Task: estimate the r2SCAN result for an Er_Ti center in tetragonal barium titanate [P4mm] (remark: the perfect host is probably unstable at 0 K; this charge state isn't settled).
Answer: nearest-neighbour Er–O distance, charge state 0 2.15 Å and magnitude of the Er displacement from its lattice site for defect charge 0 0.08 Å